Computed values

Within PBEsol+DMFT at 600 K with a fixed double counting, orthorhombic Sc3Fe4Ge4 (space group Immm) (double counting: fixed, kelvin: 600) is found to have a relative DMFT spectral weight of the magnetic ions at the poorer gap edge (taken as 0 for no gap or a gap set by a wide band) of 0.0 %.

Cu2Sb-type MnAlGe (space group P4/nmm) (double counting: fixed, kelvin: 600) was studied in PBEsol+DMFT at 600 K with a fixed double counting, where its relative DMFT spectral weight of the magnetic ions at the poorer gap edge (taken as 0 for no gap or a gap set by a wide band) equals 0.0 % and its average long-lived magnetic moment of the Mn atoms from DMFT equals 2.1 Bohr magnetons.